Within r2SCAN, an O atom (neighbours Zn at 1.98 Å (which has 4 O), In at 2.03 Å (4 O), In at 2.13 Å (6 O); 2.42 Å from the defect) at an O vacancy (charge +2; the missing O was bonded to 1 In, 1 Ga and 2 Zn; nearest metals Zn at 2.1 Å, Zn at 2.3 Å, In at 2.5 Å, Zn at 3.0 Å and Ga at 3.1 Å) in amorphous InGaZnO4 quenched at 3 K/ps (remark: such values missed their lab check; a learned potential made the glass; includes a lasting rearrangement of the glass; the sign means little, as η is near 1) is found to have a C_Q(¹⁷O) of -3.54 MHz and a quadrupole asymmetry parameter η of 0.92. An O atom (bonded to 2 In and 2 Zn at 2.08 to 2.21 Å) in In-Zn-O in the amorphous phase (In:Zn at. ratio 1:1) (no defects, quench #3) was studied in HSE06 on r2SCAN geometries (remark: such values missed their lab check; a learned potential made the glass), where its C_Q(¹⁷O) equals 1.71 MHz. Within HSE06 on r2SCAN geometries, an O atom (bonded to 1 In, 2 Ga and 1 Zn; 3.96 Å from the defect) at interstitial H (charge -1; as a hydroxyl; nearest metals Zn at 2.3 Å, Zn at 2.4 Å, In at 2.7 Å, In at 2.7 Å and In at 3.1 Å) in a-InGaZnO (In:Ga:Zn = 5:1:6) (remark: such values missed their lab check; a learned potential made the glass; metals trap two of the electrons, and in HSE06 such forms are almost never as stable as charge +1; includes a lasting rearrangement of the glass) is found to have a C_Q(¹⁷O) of -2.77 MHz.